crystal & space group & case & functional & remark & result \\
\hline
amorphous multicomponent oxide with In, Ga and Zn cations in a mole ratio of 4:1:1 & - & O atom (neighbours Ga at 1.83 Å (which has 3 O), In at 2.16 Å (5 O), In at 2.20 Å (6 O); 4.43 Å from the defect) at an O vacancy holding one H (charge 0; as H on metal; the missing O was bonded to 3 In; nearest metals In at 1.9 Å, In at 2.3 Å, In at 2.8 Å, In at 3.1 Å and Ga at 3.1 Å) & HSE06 on r2SCAN geometries & not checked against measurements; a learned potential made the glass; the structure isn't a minimum in HSE06; this form is never the stable one in HSE06 & ¹⁷O isotropic hyperfine coupling constant -44.6 MHz; principal ¹⁷O HFCC (smallest in magnitude) -29.4 MHz; ¹⁷O HFC tensor principal value of intermediate magnitude -30.3 MHz; oxygen-17 principal hyperfine parameter A of largest magnitude -74.0 MHz \\
wurtzite AlN & P63mc & B on Al's site next to Ge on Al's site, charge 0, spin 1/2, about C1 symmetry, nucleus: B with 4 N at 1.58 to 1.69 Å, part of the defect, 3.14 Å from the atom with the most spin & HSE06 & this charge is never the stable one; in a test radical the isotropic part was over 25% off the all-electron value & a_iso(¹¹B) 24.0 MHz; dipolar hyperfine coupling T of ¹¹B (A∥ = a_iso + 2T) 2.76 MHz \\
the reaction AlI3* + NiCl2* → AlClI3* + NiCl* on Al-terminated Ni2Al3(10-11) & - & - & harmonic transition-state theory on RPBE//rev-vdW-DF2 & an adsorbate has partly split; further bonds break past the saddle & log10 of the backward rate constant in site⁻¹ s⁻¹ at 300 °C and unit coverages 4.4 \\
amorphous multicomponent oxide with In, Ga and Zn cations in a mole ratio of 3:1:2 & - & H atom (of a hydroxyl; nearest O at 0.967 and 2.69 Å; its O has Zn at 2.07 Å (which has 4 O), Zn at 2.07 Å (4 O), In at 2.26 Å (6 O)) at an O vacancy holding two H (charge +2; as one H on metal and a hydroxyl; the missing O was bonded to 4 In; nearest metals In at 2.1 Å, In at 2.3 Å, In at 2.3 Å, In at 2.6 Å and Ga at 3.5 Å) & r2SCAN & such values missed their lab check, which had only other elements; a learned potential made the glass & ²H quadrupole coupling constant C_Q 0.303 MHz; electric-field-gradient (EFG) asymmetry η 0.02 \\
a (001) superlattice of rock-salt MgO and ZnO & - & 3 and 1 cation planes in turn, stress-free, space group P4/mmm & HSE06 on r2SCAN+rVV10 geometries & not checked against measurements & computed band gap 4.59 eV \\
CdS & P6₃mc, No. 186 & wurtzite phase, under uniaxial tensile stress in the [101̄0] direction & r2SCAN & - & smallest cadmium–sulfur separation at maximum stress between atoms that were neighbours at zero strain 2.56 Å; length of the longest original Cd–S bond at the stress maximum 2.76 Å \\
TaC & Fm3̄m, No. 225 & Sc on the Ta site (ScTa) & RPBE on r2SCAN geometries & not checked against measurements & heat of solution of scandium (references: bulk Sc and bulk Ta) -0.98 eV \\
GaN & - & Fe–Mg defect pair (FeGa–MgGa), charge -1, Cs symmetry, local vibrational mode: the highest of 3, in a phonon gap & r2SCAN & - & KE(N)/KE(mode) for N at 2.03 Å from defect Mg (lower ratio of 2 such atoms) 0.02; mode kinetic energy fraction on the 5th-largest contributor of 5 nearby Ga atoms 0.02; polar angle θ of the displacement relative to c (defect Mg) 89 deg \\
Au & Fm3̄m, No. 225 & substitutional Ir impurity (IrAu) & RPBE on r2SCAN geometries & not checked against measurements & Ir defect formation energy (reference: elemental bulk Ir) 1.23 eV \\
amorphous multicomponent oxide with In, Ga and Zn cations in a mole ratio of 1:3:2 & - & Ga atom (bonded to 4 O at 1.86 to 1.94 Å), quenched sample no. 6, free of defects & r2SCAN & such values missed their lab check; a learned potential made the glass & NQCC C_Q for Ga-71 25.5 MHz; electric-field-gradient (EFG) asymmetry η 0.36 \\
O-doped InN (P63mc, 6.25% of N sites substituted, 2.0×10²¹ cm⁻³) & - & periodic charge-neutral doping, pristine r2SCAN lattice constants, SOC not included & LAK on r2SCAN geometries & the same calculation in HSE06 missed its lab check & computed change in the gap between the host-like VBM and CBM on doping -0.189 eV \\
monoclinic ZrO₂ & - & Sr–Ti defect pair (SrZr–TiZr), defect charge of -2 & r2SCAN & - & average Bader charge of 2 O atoms 3.2 Å from the defect center -1.29 e; O Bader charge (one atom, 3.4 Å from the defect center) -1.31 e; O Bader charge (one atom, 3.5 Å from the defect center) -1.34 e; average Bader charge of 2 O atoms 4.0 Å from the defect center -1.35 e; O Bader charge (one atom, 4.3 Å from the defect center) -1.36 e; Zr Bader charge (one atom, 4.3 Å from the defect center) 2.63 e \\